[HISS] V_O near the a-La2O3/a-SiO2 interface, 6.1 Å into the amorphous La2O3 from interface 1, at a site bonded to 4 La (remark: one site in one model; the glass itself may hold the carrier; includes a wider rearrangement of the stack; not converged with the cell's size; the same calculation in HSE06 missed its lab check): transition level above valence band of amorphous La2O3 (+1/0) = 4.43 eV